Simulation summary

ωB97X-D3(BJ) gives gaseous ScH(NEtMe)2⁻ (doublet, anion of: bis(ethylmethylamido)hydridoscandium) a Sc-H distance (center to ligand) of 1.922 Å, a Sc-N distance (center to ligand) of 2.044 Å, a smallest H-Sc-N angle of 110 degrees, a largest H-Sc-N angle of 112 degrees and a N-Sc-N angle of 118 degrees.